DFT results

The recoil ejection of F from the surface of molybdenum (110) (clean starting surface, added fluorine coverage 7.2 nm⁻²) (individual trajectory of fluorine recoiling perpendicularly outward from the very top of the slab, initial kinetic energy 5.733 eV, 3 F–Mo bonds to the surface, 0 K, 0.84 nm² cell) was studied in r2SCAN molecular dynamics (remark: may be off, as the trajectory didn't conserve energy well; the fragment may still share charge with the slab where its flight was stopped), where its upward displacement of the F atom at 7.24 fs equals 0.54 Å, its upward displacement of the F atom at 15.45 fs equals 1.07 Å, its upward displacement of the F atom at 23.52 fs equals 1.51 Å and its upward displacement of the F atom at 35.17 fs equals 2.04 Å.